First-principles data

Within rVV10, Hf6InGaN (P3m1, trigonal) is found to have a volume of 19.3 A^3/atom.
Within HSE06, GaAl3As2Sb2 (P3m1, trigonal) is found to have a calculated maximum gap around the Fermi energy of 0.443 eV and a calculated E_gap (HOMO-LUMO) of 0.443 eV.
V substituting for Nb (site 2 of 2) in TaNb2N3 (Imm2) (1 in 8) was studied in PET-OMAD-S (machine-learned potential), where its substitution energy equals 0.26 eV.
Within PBEsol, MgIn2Se2Te2 (C2) is found to have a ΔE_f of -0.56 eV per atom.
Within r2SCAN, a (11-20)-oriented surface of Ti4GaAlN2 (P-6m2, hexagonal) (5.9 Å film) is found to have a surface energy γ of 2.28 J m⁻².
Within r2SCAN+SOC, TaCrAlC (P6_3mc, hexagonal) is found to have a calculated energy band gap of 0.00 eV.
The point defect Ge_Si (next to 6 Ni, 1 Ru and 6 Si) in RuNi3Si4 (R3, rhombohedral) (1 in 16) was studied in PBEsol, where its average DOS within approximately ±0.4 eV of the Fermi level equals 0.314 states/eV per atom.
The point defect V_La^× (site 2 of 2) in LaZnAl (Imm2, orthorhombic) (24-atom cell) was studied in HSE12 (remark: doubtful: the average over energy may be far from the value at the Fermi level itself, and can even change the other way), where its average DOS within approximately ±0.4 eV of the Fermi level equals 0.376 states/eV per atom.